DFT results

- Ga3Al2AsBi4 [Imm2]: HSE06 hybrid DFT cell volume per atom 30.0 Å3/atom
- Y2GaSi2 [P4/mbm]: HSE06 hybrid DFT ΔE_f -0.77 eV atom⁻¹